DFT-r2SCAN run on cubic GaP (F-43m), (111) coherent twin boundary, rotation twin (remark: not checked against measurements) finished: fault energy per unit area = 21.1 mJ/m², unrelaxed fault energy = 22.1 mJ/m²
r²SCAN+rVV10 run on hydroxylated rutile SnO2(110), with 4.7 terminal OH and 4.7 bridging OH per nm², after adsorbing 0.8 HCl per nm², removal of one surface atom as H2O(g), 1.29 nm² cell (remark: not checked against measurements; an upper bound; sensitive to the slab's thickness) finished: removal energy of the most easily removed site found, with surface species providing any ligands = 0.67 eV
r²SCAN+rVV10 run on polar Pca2₁ phase of HfO2 with 12.5 cat.% Cr and compensating vacancies on 3.12% of O sites, zero stress, single Hf28Cr4O62 SQS, single domain, axis 1 ∥ long axis, axis 3 ∥ P (fluorite reference) finished: clamped-ion piezoelectric coefficient e33 = 0.47 C/m², ionic contribution to the piezoelectric coefficient e33 = -1.61 C/m², frozen-ion elastic constant C33 = 448 GPa
DFT-r2SCAN run on interstitial Re in amorphous Ta4N5, inserted into the largest voids, then relaxed, average over sites (remark: a learned potential made the glass) finished: q_Bader(Re) at the lowest-barrier saddle point = 0.28 e, atoms-in-molecules (AIM) volume of Re at the saddle of the easiest diffusion jump = 17.8 Å^3, Re magnetic moment at the saddle point of the easiest hop = 0.0 μ_B, d_NN(Re) at the saddle point of the lowest-barrier hop = 2.04 Å
scalar-relativistic PBE0 run on an isolated pair of neutral Rb and Pt atoms, lowest electronic state found, classical scattering by the repulsive part of the potential, by centre-of-mass energy (remark: not checked against measurements) finished: MTCS at 100 eV = 4.99 Å², MTCS at 300 eV = 3.30 Å², MTCS at 1000 eV = 1.91 Å², MTCS at 3000 eV = 1.05 Å²
DFT-r2SCAN run on In2O3 in the amorphous phase, O atom (of a hydroxyl; neighbours In at 2.13 Å (which has 6 O), In at 2.29 Å (6 O), In at 2.36 Å (6 O); H at 0.997 Å; 1.0 Å from the defect) at interstitial H (charge -1; as a hydroxyl; nearest metals In at 2.6 Å, In at 2.7 Å, In at 2.8 Å, In at 2.9 Å and In at 2.9 Å) (remark: not checked against measurements; a learned potential made the glass; it may ionize in a larger cell; metals trap two of the electrons, and in HSE06 such forms are almost never as stable as charge +1; includes a lasting rearrangement of the glass; without the cell's charged background, about 0.2 eV higher per unit of positive charge; with the core hole its sign may differ) finished: ΔE_B(O 1s, initial state) with respect to the pristine-film O average = 0.80 eV, initial-state O 1s core-level shift (CLS) from the same atom's binding energy in the pristine structure = 0.61 eV
DFT-r2SCAN run on amorphous HfO2 sandwiched between TaN(001) electrodes, O atom (bonded to 3 Hf at 2.07 to 2.21 Å; 4.2 Å into the amorphous HfO2 from the electrode's outer plane) in a stack (remark: one small model of the interface) finished: ground-state Bader charge of O = -1.36 e, number of electrons gained by the core-ionized atom in bands within ~1 eV of E_F = 0.00
rev-vdW-DF2 run on AlH3(ads) → AlH2(ads) + H(ads) on NiAl(110) with mixed Al/Ni termination (remark: this method missed its lab check) finished: reaction barrier measured from the adsorbed reactant = 0.03 eV, E_a,app (from the gas-phase reactant) = -2.09 eV
r²SCAN+rVV10 run on disordered RuO2 on Ru(0001) with an OH density of 3.8 nm⁻² (ruthenium native-oxide model), reaction O-H* + HfCl4 → O-HfCl3* + HCl at a full inhibitor layer of acetylacetone (enol) (bound by Hacac + OH* → C5H7O2* + H2O; 2.5 per nm²), less one molecule per cell,, supercell area of 1.57 nm² (remark: an unconfirmed saddle; one patch of a glass that a learned potential made) finished: d_TS(H–Cl), reacting atoms = 1.30 Å, d_TS(Hf–O), reacting atoms = 2.05 Å, d_TS(O–H), reacting atoms = 2.14 Å, d_TS(Hf–Cl), reacting atoms = 4.40 Å
B2GP-PLYP-D3(BJ)//ωB97X-D3(BJ) run on the gas-phase dissociative ionization e⁻ + ZrCl4(PMe3) → ZrCl4 + PMe3⁺ + 2 e⁻ (remark: not checked against measurements) finished: thermochemical threshold E_th(0 K) = 8.86 eV
transition-state theory with Eckart tunneling on PW6B95-D3(BJ)//ωB97X-D3(BJ) run on the gas-phase ligand exchange Ni(CH2CHCH2)Cp + SiH3N(CH3)2 → Ni(N(CH3)2)Cp + SiH3CH2CHCH2 (remark: not checked against measurements; needs a change of spin, so may be far slower) finished: log10 of the high-pressure rate constant k_∞ (cm³ molecule⁻¹ s⁻¹) on the triplet potential energy surface at T = 100 °C = -31.2, log10 of the high-pressure rate constant k_∞ (cm³ molecule⁻¹ s⁻¹) on the triplet potential energy surface at T = 200 °C = -27.9, log10 of the high-pressure rate constant k_∞ (cm³ molecule⁻¹ s⁻¹) on the triplet potential energy surface at T = 300 °C = -25.7, log10 of the high-pressure rate constant k_∞ (cm³ molecule⁻¹ s⁻¹) on the triplet potential energy surface at T = 400 °C = -24.1
scalar-relativistic r²SCAN run on an isolated pair of neutral Zn and Nb atoms, lowest electronic state found, the interaction energy over the bare nuclei's repulsion (remark: not checked against measurements) finished: φ(r = 1.3 Å) = 0.00264, φ(r = 1.4 Å) = 0.00189, φ(r = 1.5 Å) = 0.00135, φ(r = 1.6 Å) = 0.000951, φ(r = 1.8 Å) = 0.000448, φ(r = 2 Å) = 0.000172
r²SCAN ΔSCF on r²SCAN+rVV10 geometries run on clean anatase TiO2(101), surface Ti atom (bonded to 5 O, and to O of the adsorbate; 0.7 Å below the adsorbate-free surface's top heavy atom) beside intact adsorbed MeOH, coverage 0.86 × 10¹⁴ cm⁻² (remark: its calibration, in a metal, may not carry over; less sure for a transition metal in a compound) finished: Ti 2p3/2 XPS binding energy referred to the vacuum level of the surface before adsorption and calibrated to a single measured peak = 463.44 eV
DD-RSH-CAM run on 2H-WS2 (P63/mmc), erbium substitutional on tungsten (remark: this method missed its lab check) finished: max. stable charge state q = 0.00 e
r²SCAN ΔSCF run on diamond-cubic Ge (Fd-3m), P on Ge's site next to interstitial H, at the measured lattice, charge 0, atom: P with 3 Ge at 2.38 Å, part of the defect (remark: such values missed their lab check, which had only other elements; one k-point can split like atoms by about 0.3 eV) finished: P 2p XPS chemical shift vs. P on the Ge site (q = +1) = -1.03 eV, P 2p initial-state CLS vs. P_Ge (q = +1) = -1.10 eV, final-state component of the P 2p CLS (vs. P_Ge with q = +1) = 0.07 eV
PBEsol on HSE06 geometries run on alpha-Al2O3 (R-3c), antimony substitutional on aluminum, charge -1, spin 1/2, about C3 symmetry, nucleus: Sb with 3 O at 2.08 Å, part of the defect and with the most spin finished: electric quadrupole coupling eQV_zz/h of the antimony-121 nucleus = 893 MHz, net spin within the atom's Voronoi cell = 0.501 electrons
DFT-HSE06 run on diamond cubic Si (Fd-3m), substitutional manganese, charge -1, spin 2, about Cs symmetry, nucleus: Si with 3 Si at 2.33 Å and 1 Mn at 2.43 Å, 2.43 Å from the atom with the most spin (remark: may be spin-contaminated; the isotropic part lacks core polarization) finished: isotropic hyperfine interaction with the ²⁹Si nucleus = 17.3 MHz, A_dip(²⁹Si) (A∥ = A_iso + 2A_dip) = -0.34 MHz
RPBE//rev-vdW-DF2 run on cyclo[CCH2CH2CHCHCH2CH2CH]* → cyclo[CCH2CH2CHCHCHCH2CH]* + H* on Al-terminated θ-CuAl2(001) finished: reaction barrier measured from the adsorbed reactant = 1.35 eV
HISS run on O at an interstitial site in amorphous In-Ga-Zn oxide (In:Ga:Zn = 4:1:1 at. ratio), averaged across sites, E_F at the CBM, relative to half the O2 energy (remark: a learned potential made the glass; not checked against measurements, and a related check on crystals missed) finished: defect formation energy E^f[X^q] for q = 0 = 0.66 eV, defect formation energy E^f[X^q] for q = -2 = -1.65 eV
PBEsol at r²SCAN's lattice run on monoclinic Ga2O3, hydrogen interstitial next to a silicon substitutional on gallium, charge 0, at a 4-fold site of Ga, C1 symmetry, local vibrational mode: the highest of 5, mainly a stretch of Si-H (remark: rough, as the stretch pulls hard on its neighbours) finished: harmonic vibrational frequency = 1831 cm⁻¹
rev-vdW-DF2//PBE0-D3(BJ) run on gas-phase reaction Mo2O2F8 → 2 MoOF4 (remark: not checked against measurements) finished: Δ_dissH(298 K) = 37.2 kJ mol⁻¹
TASK run on oxygen vacancy near the a-HfO2/a-InGaZnO4 interface, interface 2, depth 5.2 Å into a-InGaZnO4, CN(Ga) = 1, CN(In) = 2 (remark: one site in one model; one charge is only metastable; the glass itself may hold the carrier; includes a wider rearrangement of the stack; not converged with the cell's size; a lower structure may be missing; the same calculation in HSE06 missed its lab check) finished: E(+2/+1) − E_V, with E_V of amorphous InGaZnO4 = 2.85 eV
scalar-relativistic Hartree-Fock run on isolated neutral P–Zr atom pair, lowest state found, referenced to the free atoms (remark: not checked against measurements) finished: pair interaction energy at an interatomic distance of 0.5 Å = 1170.8 eV, pair interaction energy at an interatomic distance of 0.6 Å = 664.0 eV, pair interaction energy at an interatomic distance of 0.7 Å = 412.4 eV, pair interaction energy at an interatomic distance of 0.8 Å = 271.5 eV, pair interaction energy at an interatomic distance of 0.9 Å = 180.3 eV, pair interaction energy at an interatomic distance of 1 Å = 118.5 eV
r²SCAN with half a core hole run on amorphous In-Ga-Zn-O (In:Ga:Zn = 1:3:2), O atom (neighbours Ga at 1.80 Å (which has 4 O), Ga at 1.83 Å (4 O), Ga at 2.34 Å (5 O); 2.99 Å from the defect) at an O vacancy (charge +2; the missing O was bonded to 1 Ga and 2 Zn; nearest metals Zn at 2.4 Å, Zn at 2.6 Å, Ga at 2.8 Å, Ga at 3.4 Å and Ga at 3.4 Å), spectrum broadened by 1 eV, photon energies calibrated using the experimental ZnO peak (remark: not checked against measurements; a learned potential made the glass) finished: O K-edge absorption intensity at the top of peak 1 of 4 (as a cross section) = 0.85 Mb, cross section at the 2nd of 4 maxima in the O K-edge NEXAFS = 0.96 Mb, oxygen K-edge X-ray absorption cross section at peak 3 of 4 = 0.96 Mb, photoabsorption cross-section σ at O K-edge peak 4 of 4 = 0.49 Mb